Computed values

| Crystal | System | Functional | Remark | Result |
|---|---|---|---|---|
| amorphous phase of In-Ga-Zn-O with 2:1:1 cation stoichiometry | O atom (of a hydroxyl; neighbours In at 2.17 Å (which has 6 O), In at 2.25 Å (6 O), In at 2.29 Å (6 O); H at 0.967 Å; 0.97 Å from the defect) at interstitial H (charge +1; as a hydroxyl; nearest metals In at 2.7 Å, In at 2.7 Å, In at 2.8 Å, In at 3.2 Å and Ga at 3.4 Å) | r2SCAN with a full core hole | such values missed their lab check; a learned potential made the glass | change in oxygen K-edge X-ray absorption onset energy from that of the same atom without the defect 2.23 eV; O K-edge XAS spectral centroid relative to that of the same atom in the absence of the defect 1.19 eV |
| defective TiO₂ (structure type α-PbO₂) with 1 O missing and 2 Ti substituted by Y in 12 f.u. | fully optimized lattice, most stable atomic arrangement found | r2SCAN+rVV10 | this method missed its lab check; the rutile cell can't hold a distortion that may lower it; the α-PbO2-type cell is partly reconstructed; these methods wrongly put other TiO2 phases below rutile; the α-PbO2-type cell's phonons weren't tested | ΔE_tot w.r.t. the rutile-type phase -82.7 meV per formula unit |